{"formula": "FeCoB", "sg": "Ima2, orthorhombic", "xc": "SCAN", "remark": "doubtful: it includes the strain energy of another functional's geometry", "enthalpy of mixing ΔH_mix from the I4/mcm end members Fe2B and Co2B [meV/atom]": -24.48}